Calculated properties

* trigonal Ti3N2S2 in P-3m1, No. 164: DFT-r2SCAN density 4.17 g/cm³, energy above competing phases 174 meV/atom, cohesive energy 5.79 eV/atom, states at Fermi level 0.43 per eV per atom
* monoclinic tungsten molybdenum oxide (W2MoO9) in P2, No. 3: DFT-HSE06 formation energy -2.0 eV per atom
* Rb4Cd4Zn4Sn3As12 in C2/c, temperature: 300: Boltzmann equation in PET-MAD, on a structure that the potential relaxed and DFT didn't share of the lattice thermal conductivity that is tunnelling between modes at 300 K by the Boltzmann equation in a learned potential 26.03 %, share of the heat-carrying phonons' scattering that is by four-phonon collisions at 300 K by the Boltzmann equation in a learned potential 11.7 %, free path beyond which half of the heat is carried at 300 K by the Boltzmann equation in a learned potential 27.6 nm, lattice thermal conductivity along a at 300 K by the Boltzmann equation in a learned potential 0.72 W/(m K), lattice thermal conductivity along b at 300 K by the Boltzmann equation in a learned potential 0.74 W/(m K), lattice thermal conductivity along c at 300 K by the Boltzmann equation in a learned potential 0.84 W/(m K)
* triclinic (ClF2)(PF6) in P-1, No. 2, (100) facet: r2SCAN+rVV10 surface energy 0.1 J/m²
* rhombohedral magnesium cyanamide (MgCN2) in R-3m, No. 166: the Bethe-Salpeter equation (on r2SCAN's bands) binding energy of the lowest singlet exciton by the Bethe-Salpeter equation 1.929 eV, separation of the lowest singlet from the first that isn't dark 1484 meV, height of the lowest singlet exciton above the lowest triplet 434.8 meV
* hexagonal Tb-Fe-Al compound Tb2Fe3Al in P6_3/mmc, No. 194: DFT-r2SCAN formation energy -0.1 eV per atom
* hexagonal Re-Os-Ag compound Re2Os3Ag in P-6m2, No. 187: r2SCAN+rVV10 net magnetic moment 0.0 μB per atom
* trigonal magnesium vanadium oxide (Mg2VO3) in P-3m1, No. 164: r2SCAN+U density 4.28 g/cm³, energy above competing phases -1 meV/atom
* Y3Pt3InSb2 in Imm2: DFT-r2SCAN density 9.26 g/cm³, energy above competing phases 60 meV/atom, cohesive energy 5.32 eV/atom, states at Fermi level 0.59 per eV per atom
* cubic potassium hexaboride (KB6) in Pm-3m, No. 221: r2SCAN, for the best-conducting or the mean polarisation photon energy at which transitions between bands give an ε2 of 1 for the best-conducting or the mean polarisation 0.36 eV, energy of the lowest plasmon for the best-conducting or the mean polarisation 2.11 eV
* orthorhombic gallium monoiodide (GaI) in Cmcm, No. 63: HSE06 with spin-orbit coupling computed band gap 2.0 eV
* hexagonal potassium lithium oxide (KLiO2) in P6_3/mmc, No. 194, (11-22) facet: DFT-r2SCAN surface energy 0.3 J/m²
* orthorhombic lithium barium ruthenium oxide (LiBa3Ru2O9) in Cmcm, No. 63: DFT-HSE06 computed least direct gap 0.70 eV
* trigonal scandium zirconium nitride (ScZrN2) in P-3m1, No. 164: DFT-r2SCAN formation energy -2.1 eV per atom
* hexagonal hafnium indium tin carbide (Hf4InSnC2) in P-6m2, No. 187: DFT-r2SCAN resistivity at 300 K of a square wire 8 nm wide in r2SCAN 25.1 μΩ cm
* cubic V-Fe compound VFe3(210) in Fm-3m, No. 225: DFT-r2SCAN work function 4.2 eV